First-principles data

wurtzite AlN with 12.5% Ca and 12.5% Hf on the cation sublattice, stress-free, one quasi-random Al36Ca6Hf6N48 cell; DFT-LDA; static permittivity perpendicular to c (at fixed strain): 9.62; static permittivity along c (at fixed strain): 12.23
wurtzite AlN with Mg on 8.33% of the cation sites and Ti on 8.33% of the cation sites, stress-free, one quasi-random Al40Mg4Ti4N48 cell; r2SCAN+rVV10; static permittivity perpendicular to c (at fixed strain): 8.55; static permittivity along c (at fixed strain): 10.92